Formula  Theory  Remark  Result
ZnF_ads → Zn_ads + F_ads on the (110) surface of molybdenum  rev-vdW-DF2  the saddle is mainly another motion than the bond's breaking  TS Zn···F distance (bond cleavage) 2.20 Å; rigid-slab imaginary frequency at the first-order saddle point, given as a positive number 47 cm-1; net adsorbate charge at the transition state from Bader analysis -0.57 e; ZPE(TS) − ZPE(reactant state) -0.01 eV
Zn(C2H5)2F(a) → Zn(C2H5)2(a) + F(a) on the Rh(111) facet  rev-vdW-DF2  a reactant or product has no intact minimum  TS Zn···F distance (bond cleavage) 2.80 Å; rigid-slab imaginary frequency at the first-order saddle point, given as a positive number 81 cm-1; net adsorbate charge at the transition state from Bader analysis -0.34 e